DFT results

Q: What does r2SCAN+rVV10 give for the band of the torsion of BH2 bonded to Si (one mode per cell) at the reacting site after the step BH3(g) → BH2* + H* (at the two atoms of one dimer (bare Si and bare Si)) on clean Si0.25Ge0.75(001)-2×1 (2.5 nm² cell) (remark: the product may have lower forms)?
A: The harmonic wavenumber is 485 cm-1 and the harmonic wavenumber with D in place of H is 367 cm-1.

Task: estimate the DFT (PBEsol) result for the band of the symmetric Hf-O stretch of OH bonded to two Hf (2 modes per cell) at the reacting site after the step O-H* + HfCl4 → O-HfCl3* + HCl on OH-terminated amorphous HfO2 (6.7 OH nm⁻²) (simulation cell of 1.2 nm²) (remark: such values missed their lab check in r2SCAN+rVV10; one small patch, and a learned potential made the glass; the product may have lower forms; less sure, as it couples to atoms that were held).
Answer: harmonic wavenumber (intensity-weighted mean) 450 cm-1

Q: What does DD-PBE0 on HSE06 geometries give for Ga on Al's site next to a vacancy of O in theta-Al2O3 in C2/m (charge +1, spin 1/2, on the Al site with 4 O at a mean 1.77 Å and the O site with 3 Al at a mean 1.83 Å, about Cs symmetry, nucleus: O with 3 Al at 1.77 to 1.89 Å, 3.39 Å from the atom with the most spin, mean of 2 alike) (remark: this charge is never the stable one)?
A: The isotropic ¹⁷O hyperfine coupling a is -6.77 MHz, the axial ¹⁷O hyperfine coupling b (A∥ = a + 2b) is -1.89 MHz, the quadrupole coupling eQVzz/h of ¹⁷O is 3.61 MHz and the net spin on the atom (in its Voronoi cell) is 0.014 electrons.

Task: estimate the rev-vdW-DF2 result for CH3O adsorbed on a (10-15) ruthenium surface already carrying 1.8 acetylacetonate groups per square nanometer (1.69 nm² cell, acac: acetylacetonate) (remark: this method missed its lab check on clean surfaces).
Answer: formation energy (against CH4(g), H2O(g) and H2(g)) -0.28 eV

Q: What does ωB97X-D3(BJ) give for the product complex for the gas-phase ligand-exchange reaction InH2F + BH3 → InH3 + BH2F (total electron spin 0)?
A: The In-F distance (bond that the reaction breaks) is 2.19 Å, the In-F Mayer bond order (bond that the reaction breaks) is 0.30, the B-H distance (bond that the reaction breaks) is 1.33 Å, the B-H Mayer bond order (bond that the reaction breaks) is 0.61, the In-H distance (bond that the reaction forms) is 1.93 Å and the In-H Mayer bond order (bond that the reaction forms) is 0.36.

Q: What does LAK on r2SCAN geometries give for Te-doped AlP (F-43m, 3.8×10²⁰ cm⁻³, 1.56% of P sites substituted) (periodic neutral impurities, r2SCAN lattice of the undoped host, spin-orbit coupling neglected) (remark: not checked against measurements)?
A: The Fermi level above the conduction band edge is 0.201 eV.

Q: What does r2SCAN on HSE06 geometries give for the (Hf_Y + F_O) complex in cubic Y2O3 (charge -1, spin 1/2, on the Y site with 6 O at a mean 2.28 Å, about C1 symmetry, nucleus: Y with 6 O at 2.24 to 2.39 Å, 3.77 Å from the atom with the most spin)?
A: The net spin on the atom (in its Voronoi cell) is 0.144 electrons.

Task: estimate the DD-PBE0 on HSE06 geometries result for the (V_Si + V_O) complex in zircon-type ZrSiO4 (charge -3, spin 1/2, about Cs symmetry, nucleus: Zr with 7 O at 2.00 to 2.36 Å, 3.71 Å from the atom with the most spin).
Answer: net spin on the atom (in its Voronoi cell) 0.178 electrons